First-principles data

1. CuGd$_3$O$_6$ (P-1, triclinic), temperature: 300: r2SCAN+U share of the heat-carrying phonons' scattering that is by four-phonon collisions at 300 K by the Boltzmann equation in r2SCAN+U 15.3 %, free path beyond which half of the heat is carried at 300 K by the Boltzmann equation in r2SCAN+U 17.9 nm
2. perovskite scandium chromite, temperature: 300: r2SCAN+U share of the heat-carrying phonons' scattering that is by four-phonon collisions at 300 K by the Boltzmann equation in r2SCAN+U 15.9 %, free path beyond which half of the heat is carried at 300 K by the Boltzmann equation in r2SCAN+U 21.8 nm